Simulation summary

PET-MAD-S 1.6 (machine-learned potential) run on monoclinic AlNb2Mo2W (Cm) finished: average volume per atom = 16 A^3/atom
optPBE-vdW run on orthorhombic BaSrIr2Ge6 (Amm2) finished: average volume per atom = 22 A^3/atom
revPBE0+SOC run on tetragonal TlNaCdSnS4 (I-4) finished: average volume per atom = 29 A^3/atom
r2SCAN+SOC run on tetragonal AuZn4 (I4/mmm) finished: average volume per atom = 15 A^3/atom
DFT (PBEsol) run on tetragonal ordered BeS0.5Se0.5 (I-42d), at 16 GPa finished: average volume per atom = 13 A^3/atom
r2SCAN meta-GGA run on orthorhombic Nb2Ga5Pd (C222) finished: average volume per atom = 16 A^3/atom
DFT (PBEsol) run on orthorhombic LaLuSe3 (Pnma) finished: average volume per atom = 26 A^3/atom
r2SCAN meta-GGA run on zinc-blende Si0.5Ge0.5, +1.5% uniaxial strain along [110] finished: average volume per atom = 21 A^3/atom
Stillinger-Weber (force field) run on Cd2Zn3S2Se3 (Imm2), -1.5% uniaxial strain along [010] finished: average volume per atom = 23 A^3/atom
WC run on L21 ZrPd2Al finished: average volume per atom = 16 A^3/atom
HSE06 hybrid DFT run on hexagonal MoRu3 (P63/mmc) finished: average volume per atom = 14 A^3/atom
DFT (PBEsol) run on rhombohedral SnHg3SeTe3 (R3m) finished: average volume per atom = 27 A^3/atom
SCAN+rVV10 run on orthorhombic AlGaCO (Pmm2) finished: average volume per atom = 12 A^3/atom
DFT (PBEsol) run on tetragonal TaAs (I41md) finished: average volume per atom = 17 A^3/atom
HSE06 hybrid DFT run on YAg2Zn2 (I4/mmm) finished: average volume per atom = 20 A^3/atom
vdW-DF2 run on Mg3MoN4 (Pmn21) finished: average volume per atom = 14 A^3/atom